cation–anion codoped Pca2₁ HfO2 (Y on 6.25% of cation sites, H on 3.12% of anion sites), stress-free, one quasi-random Hf30Y2O62H2 cell, uniform polarization reversal with oxygen crossing the cation planes, through Pbcm by DFT (PBEsol) (remark: the same calculation in r2SCAN+rVV10 missed its lab check; real films switch at far lower fields) -> intrinsic coercive field from the path's steepest slope (forward) 17.4 MV/cm, intrinsic coercive field from the path's steepest slope (backward) 17.4 MV/cm
clean monoclinic HfO2(-111) surface, band of the Si-O stretch of O bonded to two Hf and Si (one mode per cell) at the reacting site after the step SiCl4 → SiCl3* + Cl*, 1.3 nm² cell by rev-vdW-DF2 (remark: the product may have lower forms) -> mean length of the stretching bonds 1.618 Å
wurtzite AlN, C–Be complex (C_N–Be_Al), charge +1, spin 1/2, about Cs symmetry, nucleus: Al with 4 N at 1.88 to 1.90 Å, 4.93 Å from the atom with the most spin, mean of 2 alike by HSE06 hybrid DFT (remark: this charge is never the stable one) -> quadrupole coupling eQVzz/h of ²⁷Al 1.93 MHz, field-gradient asymmetry η 0.80, net spin on the atom (in its Voronoi cell) 0.004 electrons, net s spin on the atom (in its PAW sphere) 0.001 electrons, net p spin on the atom (in its PAW sphere) 0.002 electrons, net d spin on the atom (in its PAW sphere) 0.001 electrons
alpha-Al2O3 (R-3c), La on Al's site next to Y on Al's site, charge +2, spin 1, about C1 symmetry, nucleus: Al with 5 O at 1.78 to 2.01 Å, 2.28 Å from the atom with the most spin by DD-PBE0 on HSE06 geometries (remark: the isotropic part lacks core polarization) -> isotropic ²⁷Al hyperfine coupling a -9.87 MHz, axial ²⁷Al hyperfine coupling b (A∥ = a + 2b) -0.17 MHz